hybrid DFT (HSE06) run on wurtzite aluminum nitride (P6_3mc), defect pair of a nitrogen monovacancy and a lithium-on-aluminum substitution, charge 0, spin 1/2, about Cs symmetry, nucleus: Al with 4 N at 1.88 to 1.91 Å, 3.0 Å from the atom with the most spin, mean of 2 alike (remark: the isotropic part lacks core polarization) finished: isotropic ²⁷Al hyperfine coupling a = 6.59 MHz, axial ²⁷Al hyperfine coupling b (A∥ = a + 2b) = 0.49 MHz
PBEsol on HSE06 geometries run on alpha-Al2O3 (R-3c), vanadium (V, which isn't a vacancy) on Al's site, charge 0, spin 1, about C3 symmetry, nucleus: Al with 6 O at 1.85 to 1.97 Å, 3.52 Å from the atom with the most spin, mean of 6 alike (remark: the isotropic part lacks core polarization) finished: isotropic ²⁷Al hyperfine coupling a = 4.89 MHz, axial ²⁷Al hyperfine coupling b (A∥ = a + 2b) = 0.65 MHz
PBEsol on HSE06 geometries run on cubic Y2O3 (Ia-3), Al on Y's site next to N on O's site, charge +2, spin 1/2, on the Y site with 6 O at a mean 2.28 Å, about C1 symmetry, nucleus: Al with 3 O at 1.78 to 1.81 Å and 1 N at 1.92 Å, part of the defect, 1.92 Å from the atom with the most spin (remark: the isotropic part lacks core polarization) finished: isotropic ²⁷Al hyperfine coupling a = -24.3 MHz, axial ²⁷Al hyperfine coupling b (A∥ = a + 2b) = -0.64 MHz